First-principles data

compound & symmetry & case & method & remark & energy of substitution [eV] \\
\hline
Ga₃Mn₂ & #83 & Sn-for-Ga substitution (next to 8 Ga and 4 Mn), site fraction 1/18 & HSE & doubtful: it includes the strain energy of another functional's geometry & 0.34 \\
Al₃Zr₁₂Mg & #123 & Sn-for-Al substitution (site 1 of 2), site fraction 1/6 & MS0 & doubtful: it includes the strain energy of another functional's geometry & -0.52 \\
SnHfSr₂O₆ & #14 & Nb-for-Hf substitution, site fraction 1/4 & GGA-PBEsol & - & 3.38 \\
AgLaBaS₃ & #63 & Sb-for-S substitution (5-fold site), site fraction 1/18 & r²SCAN & - & 3.15 \\